- reaction Ru(EtCp)(dmpd)* → Ru(EtCp)* + dmpd* on Ru(0001) precovered with 7.5 NH per nm², 1.59 nm² cell, dmpd: 2,4-dimethylpentadienyl: harmonic transition-state theory on optB88-vdW//rev-vdW-DF2 (remark: the same calculation in rev-vdW-DF2 missed its lab check on clean surfaces' barriers; the layer has a lower arrangement that the search missed; DFT didn't follow the whole path; may be too fast, as any rise to the separated fragments isn't counted) log10 of the forward rate coefficient in s⁻¹ at 200 °C -6.1, log10 of the forward rate coefficient in s⁻¹ at 300 °C -2.9, log10 of the forward rate coefficient in s⁻¹ at 400 °C -0.7, log10 of the reactive sticking coefficient at 300 °C, neglecting site blocking by the layer -11.7
- elementary step cyclo[C(CHO)CHCHCHCH]* → cyclo[C(CO)CHCHCHCH]* + H* on the Rh(100) surface: harmonic transition-state theory on optB88-vdW//rev-vdW-DF2 (remark: the same calculation in rev-vdW-DF2 missed its lab check on barriers) log10 of the forward rate coefficient in s⁻¹ at 200 °C 5.8, log10 of the forward rate coefficient in s⁻¹ at 300 °C 7.0, log10 of the forward rate coefficient in s⁻¹ at 400 °C 7.9, common logarithm of the rate constant of the back reaction in s⁻¹ per site, at 300 °C and unit coverages 6.1
- *NHN → *N2 + *H over Ir(100): harmonic transition-state theory on rev-vdW-DF2 (remark: this method missed its lab check on barriers) log10 of the forward rate coefficient in s⁻¹ at 200 °C 4.7, log10 of the forward rate coefficient in s⁻¹ at 300 °C 6.3, log10 of the forward rate coefficient in s⁻¹ at 400 °C 7.3, common logarithm of the rate constant of the back reaction in s⁻¹ per site, at 300 °C and unit coverages -0.2